First-principles data

| crystal | method | remark | result |
|---|---|---|---|
| C2/m MnPS3(001) on Cmcm KCuO2(110) | r2SCAN+rVV10 | - | work per unit area to separate the interface into two free surfaces 0.212 J/m²; minimum interfacial distance 3.28 Å; interfacial dipole 0.585 eV |
| zirconia(1̄11) (baddeleyite structure) with a tantalum(110) overlayer | r2SCAN+rVV10 | this method failed a lab check: a work of adhesion's change between two substrates | reversible work per unit area to separate the interface into two free surfaces 2.12 J/m²; Wad (capped at 2γ_metal) 2.12 J/m²; Young's contact angle 105 ° |
| cubic LuNiSb(110) deposited on cubic lanthanum hafnate (110) | r2SCAN+rVV10 | - | work per unit area to separate the interface into two free surfaces 0.962 J/m²; minimum interfacial distance 1.99 Å; interfacial dipole 1.61 eV |
| cubic TiW(111) [bcc (111)] deposited on hexagonal titanium(0001) | r2SCAN+rVV10 | - | work per unit area to separate the interface into two free surfaces 4.88 J/m²; minimum interfacial distance 2.49 Å; work function of the film minus that of the substrate -0.233 eV |
| Fm-3m Cu(111) on I-42d MgGeAs2(001) | r2SCAN+rVV10 | this method failed a lab check: work of separation | work per unit area to separate the interface into two free surfaces 1.79 J/m² |
| P6222 TaGe2(10-11) on P6222 NbGe2(10-11) | r2SCAN+rVV10 | - | work per unit area to separate the interface into two free surfaces 3.63 J/m²; minimum interfacial distance 2.65 Å; work function of the film minus that of the substrate 0.445 eV |
| fcc copper(111) deposited on tetragonal TaMoN(001) | r2SCAN+rVV10 | - | work per unit area to separate the interface into two free surfaces 2.08 J/m²; minimum interfacial distance 2.18 Å; work function of the film minus that of the substrate 2.16 eV |
| hexagonal magnesium(0001) deposited on half-Heusler yttrium platinum antimonide (110) | r2SCAN+rVV10 | this method failed a lab check: work of separation | work per unit area to separate the interface into two free surfaces 1.55 J/m² |
| tetragonal TiGa₃(101) deposited on Fe2P-type palladium silicide (112̄1) | r2SCAN+rVV10 | - | work per unit area to separate the interface into two free surfaces 3.11 J/m²; minimum interfacial distance 2.53 Å; work function of the film minus that of the substrate -0.623 eV |
| bct indium(101) deposited on trigonal tantalum hemicarbide (011̄1) | r2SCAN+rVV10 | - | work per unit area to separate the interface into two free surfaces 2.25 J/m²; minimum interfacial distance 2.44 Å; work function of the film minus that of the substrate -0.658 eV |
| hexagonal tantalum diboride (101̄1) deposited on hexagonal dihafnium sulfide (0001) | r2SCAN+rVV10 | - | work per unit area to separate the interface into two free surfaces 4.40 J/m²; minimum interfacial distance 2.38 Å; work function of the film minus that of the substrate 0.00827 eV |
| Cu3Au-type NbIr₃(100) deposited on tetragonal iron palladium (100), coincidence cell 4 | r2SCAN+rVV10 | - | work per unit area to separate the interface into two free surfaces 4.28 J/m²; minimum interfacial distance 2.35 Å; work function of the film minus that of the substrate 1.12 eV |
| Cmcm SrSn(001) on R3m Ga3PO7(11-20) | r2SCAN+rVV10 | this method failed a lab check: work of separation | work per unit area to separate the interface into two free surfaces 2.10 J/m² |
| hexagonal potassium antimonide (101̄1) deposited on monoclinic gallium oxide (100) | r2SCAN+rVV10 | - | work per unit area to separate the interface into two free surfaces 0.653 J/m²; minimum interfacial distance 2.76 Å; interfacial dipole -2.15 eV |
| cubic TmMg(100) deposited on cubic calcium(100) | r2SCAN+rVV10 | - | work per unit area to separate the interface into two free surfaces 1.40 J/m²; minimum interfacial distance 3.53 Å; work function of the film minus that of the substrate 0.287 eV |
| monoclinic AlGa₃N₄(010) [wurtzite (11-20)] deposited on tetragonal AlInP₂(100) [zincblende (110)] | r2SCAN+rVV10 | - | work per unit area to separate the interface into two free surfaces 1.55 J/m²; minimum interfacial distance 1.79 Å; interfacial dipole -0.710 eV |